Q: What does transition-state theory on rev-vdW-DF2//r²SCAN+rVV10 (no better than guessing on published processes) give for the initial uptake of MoO2Br2 after the inhibitor bis(dimethylamino)dimethylsilane (100 Pa; a layer with a one-molecule gap in each cell wherever it stays) on bare TiN(100) versus amorphous SiO₂ with 4.1 OH per nm² (precursor at 10 Pa) (remark: this method missed its lab check on sticking probabilities; first steps on ideal surfaces, not a film's selectivity; one patch of a glass that a learned potential made; the slab has a lower form; this approach missed its lab check on selectivity)?
A: The orders of magnitude in uptake-rate ratio, TiN(100) over SiO₂, at 250 °C is 6.5.